{"compound": "HfNb₃PtIn", "space_group": "P1", "method": "DFT (r2SCAN)", "ρ_calc [g/cm³]": 11.55, "⟨d_NN⟩ [Å]": 2.832, "a-axis length [Å]": 5.714, "lattice parameter b [Å]": 5.715, "lattice parameter c [Å]": 7.130, "⟨d⟩ from the Pt site to its 14 NNs [Å]": 3.082}
{"compound": "α-SnS", "space_group": "Pnma", "method": "PET-OMat-S (machine-learned potential)", "remark": "without LO-TO splitting", "maximum zone-center phonon frequency (no LO-TO splitting) [cm-1]": 274}
{"compound": "M'-LuTaO₄", "method": "PET-OMAD-S (machine-learned potential)", "Poisson's ratio (Hill)": 0.307, "longitudinal acoustic velocity (polycrystalline average) [km s⁻¹]": 4.575, "shear sound speed (polycrystalline) [km s⁻¹]": 2.416, "Debye temperature from elastic constants [K]": 346.8}
{"compound": "Mo3Ru", "space_group": "P2/m", "method": "DFT (r2SCAN)", "volume [A^3/atom]": 15.1}
{"compound": "CaAu₄P₂", "space_group": "R3̄m", "method": "AM05", "enthalpy of formation [eV per atom]": -0.25}
{"compound": "Cs₂HfBr₅I", "space_group": "I4mm", "method": "r2SCAN+D3(BJ)", "calculated bandgap [eV]": 3.13}
{"compound": "Br₄ICl₃", "space_group": "Imm2", "method": "rVV10", "ρ_calc [g/cm³]": 3.760, "⟨d_NN⟩ [Å]": 2.503, "a-axis length [Å]": 6.651, "lattice parameter b [Å]": 16.33, "lattice parameter c [Å]": 4.496, "mean nearest-neighbour (NN) distance of chlorine for a coordination number of 2 [Å]": 2.516}
{"compound": "LaLuO₃", "space_group": "P6̄m2", "method": "SevenNet-l3i5 (machine-learned potential)", "volume [A^3/atom]": 19.9}